Calculated properties

PdNiPb intermetallic (P4/nmm), at the lattice parameters of PdNiGe; DFT-r2SCAN; density of states within about 0.2 eV of the Fermi energy: 0.211 states/eV per atom
MnCoPdPt intermetallic (Pmm2); DFT-r2SCAN (remark: not the ground state); density of states within about 0.2 eV of the Fermi energy: 0.677 states/eV per atom; average electron speed at the Fermi level: 3.728 10⁵ m/s; spin polarisation of the electronic states near the Fermi level: -55.87 %; maximum atom-resolved spin moment: 3.989 μ_B
lithium tin oxide (LiSn$_{3}$O$_{4}$) (Cmmm), at p = 20 GPa; DFT (LDA); density of states within about 0.2 eV of the Fermi energy: 0.258 states/eV per atom
CrVSe4 (Cmmm), at 5 GPa; DFT (LDA); density of states within about 0.2 eV of the Fermi energy: 0.846 states/eV per atom; spin polarisation of the electronic states near the Fermi level: 13.02 %; maximum atom-resolved spin moment: 1.353 μ_B